Crystal	Symmetry	Functional	Result
VPdPt2	I4/mmm	r2SCAN	ρλ product along the least favorable axis 19.5 ×10⁻¹⁶ Ω m²
HfZrAl	P63/mmc	r2SCAN	colour parameter L* 76; CIELAB a* -2; colour coordinate b* -1; chroma in the CIE L*a*b* colour space 2
Y(SeO3)F	P21/c	r2SCAN	average Bader volume per Y atom 12.1 Å³; average Bader volume per Se atom 13.6 Å³; average Bader volume per O atom 14.1 Å³; average Bader volume per F atom 12.9 Å³
Pt8Ga2Sb	C2/m	r2SCAN	average Bader charge of Pt -0.37 e; average Bader charge of Ga 0.94 e; average Bader charge of Sb 1.05 e
Ba3CeMgS6	R-3c	r2SCAN+rVV10	energy separation ΔE to the next valence band 0.00 eV
BaAg9In4	I4/mcm	r2SCAN	principal EFG component V_zz at the Ba site 0.20 ×10²¹ V/m²; electric field gradient asymmetry η at the barium nucleus 0.00; magnitude of e²qQ/h at the Ba site 1.14 MHz; highest zero-field quadrupole resonance frequency of the Ba nuclei 0.568 MHz; principal EFG component V_zz at the In site -5.21 ×10²¹ V/m²; electric field gradient asymmetry η at the indium nucleus 0.14
Mg2MnRhAs2	Ibam	r2SCAN	logarithmic volume derivative of the magnetic moment 0.56; hydrostatic bulk modulus 89.1 GPa
SmPaSe4	C2/m	r2SCAN+rVV10 shifted to the HSE06 gap	refractive index n for 589 nm light polarised nearly normal to the b–c plane 2.55; principal refractive index at 589 nm (axis inclined 5° to c) 3.15; n_b(589 nm) 3.15